Relaxed structures from a DFT study of the reaction Ge-Se + H2S → Ge-SH + H-Se of one molecule with one Ge-Se bond in amorphous GeSe2

They can include metastable forms, forms that only their symmetry keeps from distorting, and reference structures, such as a clean host or a free molecule. Many lattices were held, and may come from another functional. Learned potentials proposed many of the starting structures, and made any amorphous part.

A cell of the film with the gas or its products, at a minimum along the reaction's path (34 Ge, 2 H, 1 S and 68 Se atoms), relaxed in r2SCAN+rVV10:
105
Lattice="14.4029 -0.4137 -0.1666 -0.4284 14.7986 0.2895 -0.1702 0.2859 14.8278" pbc="T T T"
Se 12.754 0.094 -0.121
Se 6.374 0.475 -0.02
Ge 5.57 7.004 0.133
Se 5.231 4.648 0.258
Se 8.905 5.434 0.457
Se 9.731 1.933 1.033
Se 0.698 12.598 1.03
Se 9.071 12.734 0.99
Se 5.741 11.508 1.234
Se 12.753 5.074 1.442
Ge 6.933 13.523 1.542
Ge 3.471 8.313 1.861
Se 13.459 8.975 2.166
Se 1.826 6.675 2.292
Se 5.718 7.778 2.395
Se 0.488 1.244 2.476
Se 4.202 2.04 2.55
Ge 4.9 4.292 2.593
Ge 12.572 6.907 2.931
Se 2.617 10.119 3.076
Se 11.536 -0.268 3.164
Se 7.315 0.046 3.237
Ge 4.454 11.593 3.207
Se 3.398 13.676 3.305
Se 6.99 4.599 3.709
Ge 2.195 2.044 3.834
Ge 3.131 5.491 3.827
Se 10.469 7.158 4.054
Ge 13.771 -0.196 4.274
Se -0.247 12.645 4.423
Se 1.476 4.104 4.747
Se 13.91 6.461 4.864
Se 5.958 11.129 4.991
Ge 1.865 13.366 5.125
Ge 10.409 0.072 5.163
Se 11.592 3.412 5.26
Ge 6.638 13.36 5.37
Se 9.469 2.293 5.48
Se 4.168 6.863 5.479
Ge 5.862 5.19 5.719
Se 2.241 0.734 5.845
Ge 11.984 7.41 5.885
Se 12.187 9.78 5.972
Se 8.828 12.919 6.148
Ge 6.595 1.816 6.257
Se 4.632 3.288 6.406
Se 1.686 9.993 6.678
Se 12.272 0.302 6.818
Se 2.836 12.023 6.881
Se 7.758 5.993 6.953
Se 5.21 14.396 6.968
Ge 11.938 4.089 7.527
Ge 13.993 10.155 7.51
Se 14.155 3.394 7.968
Se 11.498 6.395 7.968
Se 5.177 8.872 7.974
Se 1.734 6.727 8.152
H 7.332 3.819 8.303
Se -0.039 12.861 8.289
Se 10.625 11.386 8.525
Ge 12.187 13.109 8.624
Ge 6.759 7.236 8.727
Ge 10.931 0.901 8.819
S 7.025 2.58 8.778
H 5.724 2.904 8.94
Se 6.85 11.406 8.963
Se 8.797 -0.072 9.091
Se 10.5 3.194 9.203
Ge 3.682 7.554 9.27
Se 13.365 9.067 9.524
Ge 8.847 12.442 9.73
Se 8.663 8.089 9.854
Se 5.264 5.925 10.019
Ge 0.643 7.845 9.97
Se 2.518 0.217 10.052
Se 2.578 4.019 10.347
Ge 0.226 4.33 10.42
Se 12.045 14.543 10.512
Ge 7.498 9.979 10.756
Se 2.594 8.773 10.969
Se 13.819 5.917 11.185
Se 5.681 14.613 11.319
Ge 1.961 2.035 11.505
Se 14.126 2.246 11.875
Se 8.947 11.476 11.895
Se 5.741 9.355 12.187
Ge 3.46 14.461 12.206
Se 9.599 0.381 12.412
Se -0.316 13.485 12.426
Se 7.281 3.334 12.477
Ge 7.307 0.954 12.726
Se 11.049 4.309 12.911
Se 3.368 12.206 12.964
Se 7.098 7.711 13.346
Se 3.222 1.386 13.408
Se 11.304 8.05 13.513
Se 0.41 9.794 13.54
Ge 1.115 12.083 13.694
Ge 9.042 3.686 14.045
Se 3.453 8.521 14.324
Ge 13.021 13.06 14.396
Se 11.387 11.364 14.461
Ge 11.034 5.98 14.597
Ge 10.213 0.26 14.685
Ge 12.81 9.476 14.685

A cell of the film with the gas or its products, at a minimum along the reaction's path (34 Ge, 2 H, 1 S and 68 Se atoms), relaxed in r2SCAN+rVV10:
105
Lattice="14.4029 -0.4137 -0.1666 -0.4284 14.7986 0.2895 -0.1702 0.2859 14.8278" pbc="T T T"
Se 12.764 0.071 -0.14
Se 6.323 0.344 -0.041
Ge 5.524 6.94 0.168
Se 5.263 4.56 0.394
Se 8.926 5.445 0.512
Se 9.119 12.67 0.848
Se 0.687 12.588 0.983
Se 9.715 1.875 1.087
Se 5.75 11.36 1.191
Ge 6.956 13.37 1.423
Se 12.756 5.056 1.457
Ge 3.43 8.254 1.904
Se 13.516 8.941 2.131
Se 1.858 6.574 2.435
Se 5.693 7.761 2.414
Se 0.717 1.302 2.502
Ge 5.034 4.356 2.753
Ge 12.573 6.905 2.925
Se 4.547 2.001 3.021
Se 7.498 -0.095 3.099
Se 2.607 10.109 3.069
Ge 4.487 11.537 3.184
Se 3.438 13.639 3.25
Se 11.215 14.485 3.439
Se 7.131 4.758 3.799
Ge 2.315 2.041 4.012
Ge 3.23 5.5 3.993
Se 10.473 7.223 4.035
Ge 13.873 -0.139 4.29
Se -0.184 12.69 4.415
Se 13.887 6.432 4.863
Se 1.684 4.076 5.029
Se 5.996 11.07 4.957
Ge 10.457 0.013 5.12
Ge 1.937 13.354 5.126
Ge 6.296 1.853 5.24
Se 11.453 3.437 5.242
Ge 6.702 13.306 5.281
Se 9.423 2.201 5.366
Se 4.266 6.929 5.574
Se 2.326 0.677 5.949
Ge 6.035 5.318 5.85
Ge 11.993 7.449 5.876
Se 12.204 9.815 5.986
Se 8.87 12.862 6.121
Se 4.993 3.361 6.672
Se 5.276 14.54 6.702
Se 1.717 10.023 6.766
Se 12.225 0.315 6.858
Se 7.874 6.353 6.936
Se 2.877 12.05 6.914
Ge 11.943 4.126 7.495
Ge 13.993 10.181 7.542
Se 14.17 3.425 7.886
Se 11.544 6.44 7.965
Se 5.121 9.024 8.037
Se 1.72 6.805 8.149
Se -0.097 12.898 8.291
Se 10.54 11.409 8.633
Ge 6.756 7.403 8.737
Ge 12.121 13.11 8.657
Ge 10.872 0.949 8.825
Se 8.689 0.078 8.984
S 7.267 3.123 8.979
Se 6.752 11.519 9.004
Se 10.611 3.255 9.247
Ge 3.671 7.625 9.288
H 6.094 2.642 9.427
Se 13.35 9.113 9.56
Ge 8.746 12.595 9.737
Se 5.26 5.96 9.884
Se 2.508 0.22 10.019
Ge 0.617 7.874 9.982
Se 8.608 8.264 9.957
H 7.827 3.038 10.203
Se 2.585 4.034 10.271
Ge 0.233 4.344 10.347
Se 11.933 14.543 10.537
Ge 7.405 10.133 10.84
Se 2.556 8.771 11.025
Se 13.79 5.9 11.143
Se 5.653 14.725 11.266
Ge 1.964 2.061 11.444
Se 14.128 2.26 11.797
Se 8.761 11.732 11.955
Ge 3.455 14.491 12.175
Se 5.679 9.396 12.279
Se 9.57 0.5 12.391
Se -0.321 13.499 12.377
Ge 7.257 0.979 12.738
Se 7.171 3.376 12.678
Se 3.377 12.238 12.938
Se 11.011 4.248 12.953
Se 3.201 1.417 13.367
Se 7.033 7.697 13.372
Se 11.366 7.991 13.477
Se 0.444 9.795 13.499
Ge 1.117 12.096 13.641
Ge 9.02 3.671 14.141
Ge 13.009 13.034 14.344
Se 3.361 8.38 14.364
Se 11.406 11.302 14.355
Ge 11.045 5.953 14.604
Ge 10.218 0.257 14.656
Ge 12.85 9.444 14.653

A cell of the film after the reaction (34 Ge, 2 H, 1 S and 68 Se atoms), relaxed in r2SCAN+rVV10:
105
Lattice="14.4029 -0.4137 -0.1666 -0.4284 14.7986 0.2895 -0.1702 0.2859 14.8278" pbc="T T T"
Ge 10.398 -0.024 -0.062
Se 12.768 0.093 -0.024
Se 6.421 0.513 0.052
Se 5.164 4.651 0.161
Se 8.873 5.427 0.378
Se 9.746 1.976 1.04
Se 0.663 12.525 1.104
Se 9.095 12.751 1.112
Se 5.763 11.532 1.261
Se 12.713 5.071 1.437
Ge 6.949 13.546 1.611
Ge 3.475 8.32 1.831
Se 13.455 8.964 2.141
Se 1.841 6.677 2.322
Se 5.733 7.779 2.308
Se 0.453 1.423 2.495
Ge 4.915 4.306 2.497
Se 4.223 2.053 2.566
Ge 12.55 6.913 2.921
Se 2.638 10.098 3.096
Ge 4.452 11.605 3.216
Se 7.266 0.048 3.313
Se 11.469 -0.045 3.253
Se 3.37 13.676 3.299
Se 7.073 4.595 3.519
Ge 2.203 2.106 3.849
Ge 3.212 5.515 3.809
Se 10.455 7.15 4.061
Ge 13.742 -0.003 4.326
Se -0.344 12.802 4.4
Se 13.918 6.501 4.84
Se 1.683 4.146 4.939
Se 5.941 11.109 5.006
Ge 1.801 13.404 5.097
Ge 10.334 0.145 5.271
Se 11.571 3.404 5.33
Se 4.323 6.866 5.44
Ge 6.641 13.324 5.413
Ge 6.107 5.295 5.55
Se 2.286 0.763 5.834
Se 9.316 2.286 5.769
Ge 11.986 7.407 5.883
Se 12.123 9.782 5.996
Se 4.991 3.182 6.088
Se 8.838 12.926 6.195
Se 1.605 10.018 6.608
Ge 6.947 1.556 6.833
Se 2.765 12.036 6.838
Se 12.199 0.344 6.928
Se 7.913 6.025 6.881
Se 5.261 14.27 7.104
H 4.567 3.561 7.457
Ge 11.948 4.083 7.548
Ge 13.946 10.177 7.506
Se 5.21 8.892 7.925
Se 14.167 3.362 7.964
Se 11.554 6.406 7.985
Se 1.75 6.724 8.081
Se -0.084 12.885 8.284
H 7.382 3.49 8.593
Ge 6.797 7.242 8.63
Se 10.625 11.379 8.584
Ge 12.152 13.129 8.674
Ge 10.909 0.941 8.942
S 6.739 2.363 8.969
Se 6.854 11.435 8.97
Se 8.772 -0.042 9.207
Ge 3.714 7.532 9.187
Se 10.561 3.243 9.309
Se 13.405 9.075 9.537
Se 5.287 5.841 9.803
Se 8.671 8.082 9.809
Ge 8.855 12.452 9.78
Ge 0.673 7.831 9.917
Se 2.584 0.135 10.091
Se 2.641 3.959 10.273
Ge 0.291 4.297 10.395
Se 12.021 14.529 10.591
Ge 7.488 9.963 10.717
Se 2.643 8.722 10.917
Se 13.886 5.893 11.151
Ge 2.046 2 11.488
Se 5.755 14.356 11.485
Se 8.926 11.409 11.921
Se -0.179 2.647 12.046
Se 5.696 9.297 12.078
Ge 3.501 14.39 12.267
Se 7.298 3.265 12.424
Se 9.624 0.326 12.489
Se -0.291 13.543 12.511
Ge 7.325 0.896 12.773
Se 11.067 4.301 12.891
Se 3.347 12.15 13.053
Se 7.05 7.665 13.252
Se 3.315 1.39 13.401
Se 11.262 8.057 13.5
Se 0.35 9.801 13.505
Ge 1.093 12.065 13.747
Ge 9.047 3.661 14
Se 3.403 8.535 14.292
Se 11.359 11.382 14.457
Ge 13.014 13.059 14.465
Ge 11.017 5.977 14.571
Ge 12.77 9.481 14.669
Ge 5.361 7.292 14.88

A cell of the film with the gas or its products, at a minimum along the reaction's path (34 Ge, 2 H, 1 S and 68 Se atoms), relaxed in r2SCAN+rVV10:
105
Lattice="14.4688 0.1733 -0.3084 0.1747 14.6776 0.3222 -0.3135 0.3205 15.156" pbc="T T T"
Ge 10.196 3.614 0.048
Ge 1.535 3.122 0.379
Se 11.552 8.928 0.542
Se 6.356 12.402 0.548
Se 0.797 5.392 0.579
Se 4.154 7.46 0.599
Ge 2.467 9.112 0.63
Se 12.212 4.66 0.806
Ge 14.385 0.811 0.873
Ge 4.81 14.293 0.947
Ge 6.858 2.785 1.217
Se 8.205 9.852 1.533
Se 10.329 13.023 1.529
Se 0.301 12.927 1.614
Se 12.246 1.396 1.783
Se 6.121 4.99 1.88
Se 9.132 2.721 1.963
Se 5.664 1.059 2.263
Se 1.565 1.852 2.394
Ge 10.161 8.642 2.456
Se 1.403 9.428 2.728
Ge 5.654 11.89 2.736
Se 9.411 6.457 2.836
Ge 11.574 5.476 2.93
Se 3.732 13.211 2.879
Ge 9.135 11.622 3.011
Se 5.292 9.545 3.077
Se 13.316 7.06 3.199
Ge 11.607 14.155 3.192
Ge 6.145 4.548 4.221
Ge 3.226 9.584 4.222
Se 10.463 10.094 4.301
Se 7.383 12.509 4.301
Se 13.185 13 4.53
Se 11.522 3.899 4.713
Se 7.311 2.556 4.799
Se 10.109 14.884 4.883
Se 3.95 3.961 4.989
Se 2.613 11.522 5.45
Ge 13.295 7.522 5.541
Se 14.307 9.666 5.549
Se 7.03 6.375 5.599
Se 3.468 7.721 5.646
Ge 5.261 2.26 5.988
Se 4.625 14.723 6.162
Ge 11.737 13.82 6.256
Ge 10.59 5.28 6.429
Se 11.099 7.576 6.423
Ge 1.556 8.242 6.956
Se 8.289 5.174 7.121
Se 10.701 11.848 7.14
Se 0.349 6.219 7.314
Se 12.605 0.631 7.38
Ge 3.142 11.316 7.75
Se 2.067 2.241 7.918
Se 5.532 11.547 7.854
Ge 10.491 1.819 7.963
Se 5.941 2.766 8.187
Se 11.783 4.118 8.205
Ge 3.412 14.85 8.21
Se 1.748 13.162 8.322
Se 2.254 9.427 8.906
Se 3.734 5.756 9.017
Se 12.845 9.278 9.015
Ge 3.825 3.386 9.054
H 5.9 9.259 9.227
Ge 9.895 12.372 9.309
Se 8.194 14.049 9.525
Se 8.911 10.288 9.817
Ge 6.092 12.879 9.762
S 6.091 8.274 10.134
Se 9.836 6.95 10.196
Se 11.003 1.301 10.334
Se 4.547 14.577 10.293
Ge 11.122 4.989 10.46
Se 11.793 12.948 10.629
Ge 11.957 7.887 10.718
Ge 12.887 10.864 10.775
Se 7.761 3.531 10.868
H 5.087 8.729 10.902
Se 13.151 5.912 11.27
Se 3.668 3.04 11.396
Ge 3.725 5.41 11.389
Ge 10.01 3.043 11.507
Se 0.633 11.418 11.545
Ge 8.01 10.838 11.948
Se 5.857 11.789 11.85
Se 2.071 6.817 12.314
Se 11.898 9.491 12.457
Se 5.533 6.187 12.769
Ge 7.161 4.488 12.951
Se 7.956 8.843 13.224
Se 9.383 12.159 13.433
Se 10.503 2.229 13.671
Ge 0.563 11.204 13.89
Se 3.175 0.584 14.002
Se 8.883 5.719 14.03
Se 6.506 2.54 14.078
Se -0.256 2.081 14.257
Se 0.188 8.918 14.542
Se 13.343 12.858 14.474
Se 3.345 3.903 14.594
Ge 2.522 6.146 14.594
Ge 9.31 10.158 14.648
Se 2.746 11.493 14.732

A cell of the film with the gas or its products, at a minimum along the reaction's path (34 Ge, 2 H, 1 S and 68 Se atoms), relaxed in r2SCAN+rVV10:
105
Lattice="14.4688 0.1733 -0.3084 0.1747 14.6776 0.3222 -0.3135 0.3205 15.156" pbc="T T T"
Ge 10.379 3.544 0.125
Ge 1.564 3.165 0.298
Se 0.754 5.427 0.364
Se 11.646 9.101 0.604
Se 6.342 12.454 0.551
Ge 2.456 9.17 0.659
Se 4.086 7.472 0.832
Ge 14.425 0.855 0.851
Se 12.35 4.644 0.934
Ge 4.841 14.376 0.95
Ge 6.965 2.764 1.244
Se 8.234 9.933 1.517
Se 10.34 13.097 1.531
Se 0.326 12.968 1.597
Se 12.328 1.438 1.863
Se 6.256 4.993 1.86
Se 9.23 2.723 2.029
Se 5.732 1.076 2.292
Se 1.606 1.924 2.336
Ge 10.205 8.734 2.461
Se 9.408 6.544 2.742
Se 1.34 9.642 2.697
Ge 5.639 11.961 2.745
Se 3.727 13.302 2.876
Ge 11.561 5.568 2.961
Ge 9.12 11.705 3.003
Se 5.269 9.63 3.146
Se 13.209 7.256 3.191
Ge 11.64 14.187 3.204
Ge 6.224 4.494 4.186
Ge 3.156 9.692 4.201
Se 10.437 10.186 4.315
Se 7.374 12.581 4.303
Se 9.96 0.233 4.569
Se 13.2 13.028 4.557
Se 4.002 3.826 4.737
Se 7.375 2.515 4.849
Se 11.538 4.032 4.78
Se 3.261 7.727 5.5
Ge 13.084 7.736 5.524
Se 2.6 11.603 5.487
Se 7.019 6.324 5.606
Se 14.175 9.842 5.563
Ge 5.273 2.255 5.969
Ge 11.744 13.842 6.279
Se 4.552 14.747 6.262
Se 10.888 7.688 6.407
Ge 10.567 5.362 6.511
Ge 1.401 8.309 6.869
Se 10.69 11.857 7.135
Se 8.268 5.165 7.174
Se 0.094 6.351 7.242
Se 12.598 0.649 7.417
Ge 3.169 11.296 7.766
Se 3.179 5.562 7.93
Se 5.551 11.448 7.896
Ge 10.498 1.886 7.965
Se 5.894 2.844 8.171
Se 11.815 4.182 8.25
Se 2.003 2.097 8.393
Ge 3.479 14.825 8.393
Se 1.829 13.122 8.473
H 4.36 6.232 8.555
Se 2.211 9.387 8.846
Ge 3.789 3.559 8.953
Se 12.869 9.295 9.028
Ge 9.9 12.311 9.321
Se 8.179 13.936 9.64
H 4.453 8.093 9.794
Ge 6.093 12.742 9.828
Se 8.972 10.198 9.851
S 5.5 7.304 10.137
Se 10.939 1.308 10.335
Se 9.898 6.941 10.273
Se 4.692 14.542 10.411
Ge 11.221 5.003 10.543
Se 11.794 12.947 10.616
Ge 12.009 7.919 10.755
Ge 12.928 10.891 10.775
Se 7.81 3.675 10.961
Se 4.056 3.74 11.288
Se 13.245 5.973 11.315
Se 0.669 11.453 11.525
Ge 10.059 3.071 11.566
Ge 4.338 6.091 11.645
Se 5.851 11.504 11.835
Ge 8.077 10.781 11.977
Se 2.397 7.201 12.383
Se 11.943 9.543 12.476
Ge 7.352 4.508 13.132
Se 8.128 8.83 13.316
Se 9.371 12.241 13.401
Se 5.798 6.231 13.505
Se 10.572 2.163 13.701
Ge 0.603 11.241 13.869
Se 3.26 0.73 13.991
Se 6.654 2.507 14.12
Se 9.179 5.675 14.087
Se -0.249 2.102 14.222
Se 0.21 8.96 14.529
Se 13.381 12.897 14.45
Se 3.395 3.968 14.587
Ge 2.579 6.219 14.606
Ge 9.402 10.275 14.676
Se 2.79 11.51 14.705

A cell of the film after the reaction (34 Ge, 2 H, 1 S and 68 Se atoms), relaxed in r2SCAN+rVV10:
105
Lattice="14.4688 0.1733 -0.3084 0.1747 14.6776 0.3222 -0.3135 0.3205 15.156" pbc="T T T"
Ge 10.374 3.577 0.155
Ge 1.551 3.222 0.29
Se 0.731 5.479 0.322
Se 11.65 9.134 0.645
Se 6.349 12.507 0.569
Ge 2.455 9.212 0.666
Se 4.074 7.506 0.82
Ge 14.423 0.901 0.851
Se 12.353 4.664 0.962
Ge 4.834 14.413 0.965
Ge 6.952 2.807 1.282
Se 8.229 9.963 1.53
Se 0.335 13.013 1.599
Se 10.345 13.109 1.558
Se 12.326 1.462 1.881
Se 6.21 5.023 1.927
Se 9.217 2.772 2.064
Se 5.709 1.12 2.32
Se 1.59 1.993 2.333
Ge 10.194 8.757 2.487
Se 1.337 9.672 2.708
Se 9.403 6.563 2.761
Ge 5.635 12.003 2.755
Se 3.719 13.336 2.89
Ge 11.562 5.602 2.98
Ge 9.11 11.728 3.03
Se 5.262 9.668 3.121
Se 13.191 7.306 3.189
Ge 11.648 14.206 3.223
Ge 6.226 4.534 4.25
Ge 3.162 9.736 4.197
Se 7.362 12.615 4.322
Se 10.395 10.195 4.356
Se 9.963 0.257 4.583
Se 13.205 13.053 4.582
Se 3.993 3.848 4.841
Se 11.555 4.069 4.804
Se 7.373 2.548 4.893
Se 3.293 7.788 5.511
Ge 13.101 7.756 5.532
Se 2.622 11.627 5.513
Se 14.183 9.866 5.58
Se 7.019 6.361 5.665
Ge 5.301 2.259 6.05
Ge 11.742 13.869 6.298
Se 4.667 14.728 6.322
Se 10.911 7.713 6.444
Ge 10.58 5.39 6.537
H 3.421 5.06 6.746
Ge 1.416 8.333 6.875
Se 8.287 5.199 7.216
Se 0.15 6.332 7.171
Se 10.693 11.879 7.151
Se 12.59 0.682 7.436
Ge 3.189 11.277 7.792
Se 5.57 11.472 7.918
Ge 10.484 1.9 8.003
Se 3.148 5.612 8.118
Se 5.904 2.917 8.233
Se 2.042 2.081 8.311
Se 11.802 4.192 8.284
Ge 3.512 14.799 8.417
Se 1.854 13.111 8.49
Se 2.24 9.367 8.86
Ge 3.775 3.54 9.028
Se 12.887 9.289 9.045
H 5.002 6.836 9.077
Ge 9.914 12.326 9.341
Se 8.192 13.949 9.674
Se 8.986 10.215 9.873
Ge 6.108 12.751 9.861
S 5.726 7.064 10.201
Se 9.893 6.957 10.308
Se 10.938 1.316 10.372
Se 4.707 14.553 10.445
Ge 11.209 5.013 10.578
Se 11.821 12.956 10.617
Ge 12.01 7.928 10.777
Ge 12.948 10.896 10.781
Se 7.814 3.699 10.998
Se 13.239 5.979 11.342
Se 3.872 3.703 11.364
Se 0.684 11.475 11.531
Ge 10.052 3.074 11.605
Ge 4.374 6.044 11.637
Se 5.868 11.513 11.867
Ge 8.097 10.806 11.999
Se 2.45 7.236 12.346
Se 11.95 9.565 12.486
Ge 7.36 4.563 13.161
Se 8.15 8.855 13.34
Se 9.389 12.27 13.421
Se 5.795 6.276 13.518
Se 10.563 2.181 13.748
Ge 0.609 11.28 13.876
Se 3.255 0.754 14.003
Se 9.197 5.714 14.112
Se -0.251 2.143 14.218
Se 6.643 2.567 14.155
Se 0.212 9.001 14.533
Se 13.386 12.938 14.457
Se 3.396 4.034 14.615
Ge 2.561 6.278 14.573
Ge 9.414 10.306 14.702
Se 2.791 11.557 14.724

A cell of the film with the gas or its products, at a minimum along the reaction's path (34 Ge, 2 H, 1 S and 68 Se atoms), relaxed in r2SCAN+rVV10:
105
Lattice="14.4688 0.1733 -0.3084 0.1747 14.6776 0.3222 -0.3135 0.3205 15.156" pbc="T T T"
Ge 10.16 3.672 0.04
Ge 1.413 3.372 0.128
Se 0.599 5.63 0.169
Se 4.07 7.602 0.444
Se 6.333 12.509 0.529
Se 11.576 9.031 0.589
Ge 2.426 9.29 0.566
Ge 14.367 1.034 0.822
Se 12.196 4.677 0.81
Ge 4.773 14.394 0.925
Ge 6.786 2.924 1.207
Se 8.193 9.939 1.521
Se 10.308 13.079 1.531
Se 0.299 13.144 1.602
Se 12.254 1.504 1.881
Se 9.062 2.825 1.95
Se 5.995 5.085 1.939
Se 5.63 1.159 2.238
Se 1.526 2.229 2.192
Ge 10.126 8.7 2.457
Se 1.375 9.55 2.681
Ge 5.622 11.974 2.706
Se 9.393 6.502 2.806
Ge 11.559 5.526 2.923
Se 3.704 13.301 2.868
Se 5.257 9.615 2.98
Ge 9.109 11.687 3.027
Se 13.313 7.098 3.172
Ge 11.592 14.211 3.19
Ge 3.214 9.626 4.159
Ge 6.117 4.594 4.264
Se 10.397 10.119 4.324
Se 7.334 12.559 4.299
Se 9.872 0.285 4.512
Se 12.993 12.899 4.577
Se 11.505 3.942 4.7
S 0.746 0.55 4.815
Se 7.339 2.618 4.785
H 2.023 0.979 4.894
Se 3.969 3.952 5.128
H 1.28 13.97 5.437
Ge 13.299 7.555 5.516
Se 3.439 7.725 5.535
Se 14.317 9.697 5.534
Se 2.67 11.538 5.457
Se 7.026 6.428 5.605
Ge 5.351 2.258 6.047
Ge 11.556 13.812 6.264
Se 4.791 14.689 6.272
Ge 10.582 5.308 6.432
Se 11.111 7.602 6.423
Ge 1.571 8.253 6.91
Se 8.284 5.227 7.129
Se 10.388 11.891 7.11
Se 0.359 6.235 7.264
Se 12.456 0.584 7.4
Ge 3.185 11.304 7.763
Se 2.165 2.266 7.912
Se 5.556 11.522 7.937
Ge 10.377 1.823 8
Se 11.737 4.097 8.204
Se 6.037 2.71 8.256
Se 1.806 13.161 8.336
Ge 3.478 14.851 8.268
Se 3.852 5.814 8.849
Se 2.301 9.386 8.874
Ge 3.925 3.438 9.032
Se 12.842 9.323 8.983
Ge 9.76 12.337 9.346
Se 8.104 14.011 9.745
Se 8.835 10.23 9.885
Ge 6.008 12.834 9.874
Se 9.831 6.962 10.178
Se 10.925 1.307 10.362
Se 4.503 14.569 10.401
Ge 11.128 5.006 10.459
Se 11.703 12.938 10.571
Ge 11.947 7.92 10.674
Ge 12.858 10.898 10.749
Se 7.769 3.637 10.875
Ge 3.793 5.608 11.236
Se 13.167 5.955 11.204
Se 3.685 3.241 11.381
Ge 9.991 3.082 11.531
Se 0.563 11.58 11.49
Se 5.754 11.614 11.893
Ge 7.965 10.842 12.01
Se 2.109 7.048 12.051
Se 11.873 9.515 12.422
Se 5.627 6.459 12.53
Ge 7.151 4.683 12.913
Se 7.984 8.875 13.328
Se 9.347 12.23 13.419
Se 10.404 2.242 13.701
Se 14.117 2.369 13.822
Ge 0.536 11.413 13.845
Se 3.153 0.693 13.974
Se 8.924 5.815 14.019
Se 6.383 2.772 14.05
Ge 2.406 6.393 14.353
Se 3.27 4.182 14.462
Se 0.147 9.127 14.475
Se 13.335 13.066 14.467
Ge 9.345 10.254 14.678
Se 2.716 11.686 14.701

A cell of the film with the gas or its products, at a minimum along the reaction's path (34 Ge, 2 H, 1 S and 68 Se atoms), relaxed in r2SCAN+rVV10:
105
Lattice="14.4688 0.1733 -0.3084 0.1747 14.6776 0.3222 -0.3135 0.3205 15.156" pbc="T T T"
Se 0.899 1.484 0.1
Ge 10.166 3.655 0.071
Se 3.977 7.537 0.329
Ge 2.391 9.264 0.543
Se 6.488 12.387 0.54
Se 11.572 9.02 0.616
Ge 1.425 3.713 0.741
Ge 4.899 14.248 0.748
Se 12.207 4.591 0.881
Ge 6.736 2.917 1.217
Se 14.442 12.888 1.469
Ge 14.374 0.559 1.627
Se 8.188 9.839 1.572
Se 10.186 13.056 1.627
Se 9.029 2.773 1.95
Se 12.174 1.381 1.99
Se 5.934 5.048 2.014
Se 5.492 1.129 2.125
Ge 10.151 8.634 2.496
Se 3.698 13.155 2.635
Se 1.368 9.385 2.684
Ge 5.643 11.862 2.671
Se 9.391 6.437 2.805
Se 5.227 9.508 2.894
Se 1.378 4.225 3.014
Ge 11.558 5.482 2.963
Ge 9.046 11.593 3.094
Se 13.227 7.146 3.188
Ge 11.414 14.151 3.338
H 1.669 2.836 3.437
H 2.138 0.204 3.481
S 0.907 0.55 3.927
Ge 3.217 9.554 4.135
Ge 6.143 4.571 4.336
Se 10.371 10.05 4.376
Se 7.252 12.439 4.363
Se 11.54 3.899 4.734
Se 12.891 12.859 4.655
Se 7.341 2.563 4.777
Se 9.902 14.881 5.011
Se 4.054 3.966 5.347
Se 2.671 11.516 5.359
Ge 13.285 7.541 5.54
Se 14.322 9.67 5.526
Se 7.097 6.406 5.635
Se 3.484 7.706 5.573
Ge 5.41 2.189 6.113
Se 4.725 14.677 6.213
Ge 11.49 13.75 6.37
Ge 10.601 5.252 6.469
Se 11.112 7.552 6.487
Ge 1.578 8.221 6.898
Se 8.302 5.167 7.169
Se 0.373 6.193 7.232
Se 10.367 11.8 7.188
Se 12.438 0.55 7.438
Ge 3.127 11.3 7.683
Se 5.498 11.478 7.932
Ge 10.369 1.807 8.048
Se 2.189 2.253 7.965
Se 11.763 4.049 8.229
Se 1.707 13.164 8.165
Ge 3.424 14.801 8.217
Se 6.102 2.493 8.35
Se 4.003 5.718 8.809
Se 2.269 9.395 8.846
Se 12.818 9.345 8.992
Ge 4.015 3.349 9.066
Ge 9.674 12.272 9.393
Se 8.022 13.954 9.749
Se 8.758 10.166 9.935
Ge 5.931 12.763 9.89
Se 9.807 6.939 10.179
Se 10.907 1.286 10.408
Se 4.37 14.453 10.379
Ge 11.139 5.005 10.454
Se 11.601 12.921 10.616
Ge 11.913 7.929 10.663
Ge 12.809 10.909 10.77
Se 7.81 3.641 10.922
Se 13.175 5.985 11.143
Ge 3.892 5.572 11.192
Se 3.766 3.211 11.42
Se 0.495 11.659 11.484
Ge 10.033 3.093 11.563
Se 2.142 6.984 11.896
Se 5.691 11.56 11.923
Ge 7.901 10.792 12.059
Se 11.822 9.508 12.424
Se 5.662 6.489 12.51
Ge 7.179 4.719 12.94
Se 7.953 8.831 13.384
Se 9.299 12.188 13.449
Se 3.544 0.364 13.599
Se 10.594 2.302 13.722
Ge 0.527 11.453 13.837
Se 6.343 2.824 14.05
Se 8.958 5.819 14.063
Ge 2.29 6.384 14.212
Se 13.389 13.194 14.386
Se 0.078 9.187 14.476
Se 3.144 4.218 14.643
Ge 9.32 10.22 14.719
Se 2.72 11.652 14.686
Se 0.077 6.013 15.001
